Calculated properties

* orthorhombic LaY₂Ru (Cmcm, No. 63): r2SCAN meta-GGA states at the Fermi level per eV per atom of its element (La 5d) 1.05, states at the Fermi level per eV per atom of its element (La 4f) 0.10, states at the Fermi level per eV per atom of its element (Y 4d) 0.90, states at the Fermi level per eV per atom of its element (Ru 4d) 0.33
* Ba2PtSn6 (P-3m1): r2SCAN meta-GGA states at the Fermi level per eV per atom of its element (Ba 5d) 0.24, states at the Fermi level per eV per atom of its element (Pt 5d) 0.21, states at the Fermi level per eV per atom of its element (Sn 5s) 0.066, states at the Fermi level per eV per atom of its element (Sn 5p) 0.37
* tetragonal Y₂Pt₃ZnSn₄ (P4̄m2, No. 115): r2SCAN meta-GGA states at the Fermi level per eV per atom of its element (Y 4d) 0.64, states at the Fermi level per eV per atom of its element (Pt 5d) 0.21, states at the Fermi level per eV per atom of its element (Zn 3d) 0.010, states at the Fermi level per eV per atom of its element (Sn 5s) 0.059, states at the Fermi level per eV per atom of its element (Sn 5p) 0.31
* orthorhombic V₂Pt (Fmmm, No. 69): r2SCAN meta-GGA states at the Fermi level per eV per atom of its element (V 3d) 1.25, states at the Fermi level per eV per atom of its element (Pt 5d) 0.26
* tetragonal LaCuSiN (P4/nmm, No. 129): r2SCAN meta-GGA states at the Fermi level per eV per atom of its element (La 5d) 0.27, states at the Fermi level per eV per atom of its element (La 4f) 0.072, states at the Fermi level per eV per atom of its element (Cu 3d) 0.098, states at the Fermi level per eV per atom of its element (Si 3p) 0.25, states at the Fermi level per eV per atom of its element (N 2p) 0.091
* tetragonal La₃RuPt₂ (P4/mmm, No. 123): r2SCAN meta-GGA states at the Fermi level per eV per atom of its element (La 5d) 0.42, states at the Fermi level per eV per atom of its element (La 4f) 0.051, states at the Fermi level per eV per atom of its element (Ru 4d) 0.47, states at the Fermi level per eV per atom of its element (Pt 5d) 0.14
* orthorhombic Y₂Pt₅Cu₅ (Pmmm, No. 47): r2SCAN meta-GGA states at the Fermi level per eV per atom of its element (Y 4d) 0.48, states at the Fermi level per eV per atom of its element (Pt 5d) 0.31, states at the Fermi level per eV per atom of its element (Cu 3d) 0.11
* RhAu6Zn12 (R-3m): r2SCAN meta-GGA states at the Fermi level per eV per atom of its element (Rh 4d) 0.30, states at the Fermi level per eV per atom of its element (Au 5d) 0.041, states at the Fermi level per eV per atom of its element (Zn 3d) 0.004
* rhombohedral LaNiRh₂ (R3̄m, No. 166): r2SCAN meta-GGA states at the Fermi level per eV per atom of its element (La 5d) 0.24, states at the Fermi level per eV per atom of its element (La 4f) 0.046, states at the Fermi level per eV per atom of its element (Ni 3d) 0.70, states at the Fermi level per eV per atom of its element (Rh 4d) 0.68
* rhombohedral Y₄Sc₃ (R3̄, No. 148): r2SCAN meta-GGA states at the Fermi level per eV per atom of its element (Y 4d) 1.04, states at the Fermi level per eV per atom of its element (Sc 3d) 1.11
* tetragonal La₂MgNi₄Ge₃ (P4̄m2, No. 115): r2SCAN meta-GGA states at the Fermi level per eV per atom of its element (La 5d) 0.59, states at the Fermi level per eV per atom of its element (La 4f) 0.073, states at the Fermi level per eV per atom of its element (Ni 3d) 0.59, states at the Fermi level per eV per atom of its element (Ge 4s) 0.032, states at the Fermi level per eV per atom of its element (Ge 4p) 0.43
* orthorhombic Ni₃Cu (Cmmm, No. 65): r2SCAN meta-GGA states at the Fermi level per eV per atom of its element (Ni 3d) 1.09, states at the Fermi level per eV per atom of its element (Cu 3d) 0.15